Calculated properties

Q: What does LAK with a full core hole on r2SCAN geometries give for an O atom (neighbours Ga at 2.02 Å (which has 5 O), In at 2.17 Å (5 O), In at 2.19 Å (6 O), Ga at 2.27 Å (4 O); 2.37 Å from the defect) at an O vacancy (charge 0; the missing O was bonded to 3 In and 1 Ga; nearest metals Ga at 1.8 Å, In at 1.8 Å, In at 2.2 Å, In at 2.5 Å and Ga at 3.3 Å) in amorphous InGaO_x (In/Ga = 1/1) (spectral broadening 1 eV, measured ZnO peak used as the energy calibration standard) (remark: such values missed their lab check; a learned potential made the glass)?
A: The O K-edge absorption onset at a cross section of 0.25 Mb is 531.03 eV, the centre of gravity of the oxygen K-edge X-ray absorption spectrum over 528–548 eV is 538.14 eV, the energy of the 1st of 3 peaks in the oxygen K-edge X-ray absorption spectrum is 531.8 eV, the O K-edge XAS peak position (peak 2 of 3) is 534.5 eV and the oxygen K-edge NEXAFS peak position (3rd peak out of 3) is 538.5 eV.

Task: estimate the r2SCAN with half a core hole result for an O atom (neighbours Ga at 1.86 Å (which has 4 O), In at 2.16 Å (6 O), In at 2.17 Å (6 O)) in amorphous In-Ga-Zn oxide (In:Ga:Zn = 1:2:1) (defect-free, quenched sample 3, 1 eV broadening, energy scale calibrated to ZnO's measured peak) (remark: such values missed their lab check; a learned potential made the glass).
Answer: O K-edge absorption onset at a cross section of 0.25 Mb 532.01 eV, centre of gravity of the oxygen K-edge X-ray absorption spectrum over 528–548 eV 538.77 eV, energy of the 1st of 2 peaks in the oxygen K-edge X-ray absorption spectrum 534.9 eV and O K-edge XAS peak position (peak 2 of 2) 539.4 eV

Task: estimate the r2SCAN with half a core hole result for an O atom (neighbours Ga at 1.88 Å (which has 5 O), Zn at 1.93 Å (5 O), In at 2.13 Å (6 O)) in glassy InGaZnO4 (no defects, quench #7, broadening = 1 eV, energy calibrated to expt. ZnO peak) (remark: such values missed their lab check; a learned potential made the glass).
Answer: O K-edge absorption onset at a cross section of 0.25 Mb 531.50 eV, centre of gravity of the oxygen K-edge X-ray absorption spectrum over 528–548 eV 539.10 eV, energy of the 1st of 4 peaks in the oxygen K-edge X-ray absorption spectrum 534.9 eV, O K-edge XAS peak position (peak 2 of 4) 538.2 eV, oxygen K-edge NEXAFS peak position (3rd peak out of 4) 541.2 eV and energy of the 4th of 4 peaks in the oxygen K-edge X-ray absorption spectrum 547.0 eV

Q: What does LAK with a full core hole on r2SCAN geometries give for an O atom (neighbours Zn at 1.97 Å (which has 4 O), In at 2.12 Å (6 O), In at 2.16 Å (6 O), Zn at 2.22 Å (5 O)) in amorphous In-Zn oxide (In:Zn = 1:1) (defect-free, quenched sample 2, 1 eV broadening, energy scale calibrated to ZnO's measured peak) (remark: such values missed their lab check; a learned potential made the glass)?
A: The O K-edge absorption onset at a cross section of 0.25 Mb is 531.76 eV, the centre of gravity of the oxygen K-edge X-ray absorption spectrum over 528–548 eV is 538.21 eV, the energy of the 1st of 2 peaks in the oxygen K-edge X-ray absorption spectrum is 533.8 eV and the O K-edge XAS peak position (peak 2 of 2) is 538.8 eV.

Q: What does r2SCAN with half a core hole give for an O atom (neighbours Zn at 1.99 Å (which has 4 O), Zn at 2.07 Å (5 O), In at 2.13 Å (4 O), In at 2.16 Å (4 O); 2.43 Å from the defect) at an O vacancy (charge 0; the missing O was bonded to 4 In; nearest metals In at 2.0 Å, In at 2.0 Å, In at 2.5 Å, In at 3.0 Å and Zn at 3.4 Å) in a-In–Ga–Zn–O with cation ratio In:Ga:Zn = 10:1:1 (spectral broadening 1 eV, measured ZnO peak used as the energy calibration standard) (remark: such values missed their lab check; a learned potential made the glass; it may ionize in a larger cell)?
A: The O K-edge absorption onset at a cross section of 0.25 Mb is 531.12 eV, the centre of gravity of the oxygen K-edge X-ray absorption spectrum over 528–548 eV is 538.24 eV, the energy of the 1st of 3 peaks in the oxygen K-edge X-ray absorption spectrum is 536.0 eV, the O K-edge XAS peak position (peak 2 of 3) is 540.8 eV and the oxygen K-edge NEXAFS peak position (3rd peak out of 3) is 542.6 eV.

Task: estimate the r2SCAN with a full core hole result for an O atom (neighbours In at 2.08 Å (which has 5 O), Ga at 2.09 Å (5 O), In at 2.12 Å (5 O), Zn at 2.14 Å (5 O)) in a-In–Ga–Zn–O with cation ratio In:Ga:Zn = 5:1:6 (no defects, quench #4, broadening = 1 eV, energy calibrated to expt. ZnO peak) (remark: such values missed their lab check; a learned potential made the glass).
Answer: O K-edge absorption onset at a cross section of 0.25 Mb 532.04 eV, centre of gravity of the oxygen K-edge X-ray absorption spectrum over 528–548 eV 538.41 eV, energy of the 1st of 4 peaks in the oxygen K-edge X-ray absorption spectrum 534.5 eV, O K-edge XAS peak position (peak 2 of 4) 538.2 eV, oxygen K-edge NEXAFS peak position (3rd peak out of 4) 539.8 eV and energy of the 4th of 4 peaks in the oxygen K-edge X-ray absorption spectrum 544.5 eV

Q: What does LAK with a full core hole on r2SCAN geometries give for an O atom (neighbours Zn at 1.91 Å (which has 4 O), Zn at 1.98 Å (4 O), Zn at 1.99 Å (4 O), Zn at 2.08 Å (5 O)) in a-In–Ga–Zn–O with cation ratio In:Ga:Zn = 1:3:6 (no defects, quench #1, broadening = 1 eV, energy calibrated to expt. ZnO peak) (remark: such values missed their lab check; a learned potential made the glass)?
A: The O K-edge absorption onset at a cross section of 0.25 Mb is 531.88 eV, the centre of gravity of the oxygen K-edge X-ray absorption spectrum over 528–548 eV is 538.34 eV and the photon energy hν of the single maximum in the O K-edge photoabsorption cross-section is 535.8 eV.

Q: What does r2SCAN with half a core hole give for an O atom (neighbours Zn at 1.92 Å (which has 4 O), In at 2.04 Å (6 O), In at 2.06 Å (6 O)) in a-In–Ga–Zn–O with cation ratio In:Ga:Zn = 5:1:3 (no defects, quench #4, broadening = 1 eV, energy calibrated to expt. ZnO peak) (remark: such values missed their lab check; a learned potential made the glass)?
A: The O K-edge absorption onset at a cross section of 0.25 Mb is 531.27 eV, the centre of gravity of the oxygen K-edge X-ray absorption spectrum over 528–548 eV is 538.66 eV, the energy of the 1st of 4 peaks in the oxygen K-edge X-ray absorption spectrum is 533.4 eV, the O K-edge XAS peak position (peak 2 of 4) is 537.0 eV, the oxygen K-edge NEXAFS peak position (3rd peak out of 4) is 540.5 eV and the energy of the 4th of 4 peaks in the oxygen K-edge X-ray absorption spectrum is 547.0 eV.

Q: What does r2SCAN with half a core hole give for an O atom (neighbours Ga at 1.85 Å (which has 4 O), Zn at 1.90 Å (4 O), Zn at 1.97 Å (4 O)) in amorphous In-Ga-Zn oxide (In:Ga:Zn = 1:1:4) (defect-free, quenched sample 2, 1 eV broadening, energy scale calibrated to ZnO's measured peak) (remark: such values missed their lab check; a learned potential made the glass)?
A: The O K-edge absorption onset at a cross section of 0.25 Mb is 532.22 eV, the centre of gravity of the oxygen K-edge X-ray absorption spectrum over 528–548 eV is 538.72 eV, the energy of the 1st of 2 peaks in the oxygen K-edge X-ray absorption spectrum is 534.6 eV and the O K-edge XAS peak position (peak 2 of 2) is 543.2 eV.

Q: What does r2SCAN with half a core hole give for an O atom (neighbours Ga at 1.83 Å (which has 4 O), Ga at 1.87 Å (5 O), Ga at 1.96 Å (5 O)) in a-In–Ga–Zn–O with cation ratio In:Ga:Zn = 1:3:2 (no defects, quench #1, broadening = 1 eV, energy calibrated to expt. ZnO peak) (remark: such values missed their lab check; a learned potential made the glass)?
A: The O K-edge absorption onset at a cross section of 0.25 Mb is 533.04 eV, the centre of gravity of the oxygen K-edge X-ray absorption spectrum over 528–548 eV is 539.68 eV, the energy of the 1st of 3 peaks in the oxygen K-edge X-ray absorption spectrum is 535.2 eV, the O K-edge XAS peak position (peak 2 of 3) is 539.7 eV and the oxygen K-edge NEXAFS peak position (3rd peak out of 3) is 541.4 eV.

Q: What does r2SCAN with half a core hole give for an O atom (neighbours Ga at 1.92 Å (which has 5 O), Zn at 2.00 Å (4 O), In at 2.04 Å (5 O)) in a-In–Ga–Zn–O with cation ratio In:Ga:Zn = 2:1:2 (no defects, quench #2, broadening = 1 eV, energy calibrated to expt. ZnO peak) (remark: such values missed their lab check; a learned potential made the glass)?
A: The O K-edge absorption onset at a cross section of 0.25 Mb is 531.38 eV, the centre of gravity of the oxygen K-edge X-ray absorption spectrum over 528–548 eV is 538.78 eV, the energy of the 1st of 4 peaks in the oxygen K-edge X-ray absorption spectrum is 534.7 eV, the O K-edge XAS peak position (peak 2 of 4) is 539.6 eV, the oxygen K-edge NEXAFS peak position (3rd peak out of 4) is 544.2 eV and the energy of the 4th of 4 peaks in the oxygen K-edge X-ray absorption spectrum is 546.3 eV.

Task: estimate the LAK with a full core hole on r2SCAN geometries result for an O atom (neighbours Ga at 1.88 Å (which has 4 O), Ga at 1.91 Å (4 O), In at 2.19 Å (5 O), In at 2.55 Å (6 O); 2.25 Å from the defect) at an O vacancy (charge +2; the missing O was bonded to 4 In and 1 Ga; nearest metals Ga at 2.2 Å, In at 2.2 Å, In at 2.4 Å, In at 2.5 Å and In at 2.6 Å) in amorphous InGaO_x (In/Ga = 3/1) (spectral broadening 1 eV, measured ZnO peak used as the energy calibration standard) (remark: such values missed their lab check; a learned potential made the glass; includes a lasting rearrangement of the glass).
Answer: O K-edge absorption onset at a cross section of 0.25 Mb 532.39 eV, centre of gravity of the oxygen K-edge X-ray absorption spectrum over 528–548 eV 538.48 eV, energy of the 1st of 3 peaks in the oxygen K-edge X-ray absorption spectrum 534.1 eV, O K-edge XAS peak position (peak 2 of 3) 538.8 eV and oxygen K-edge NEXAFS peak position (3rd peak out of 3) 540.2 eV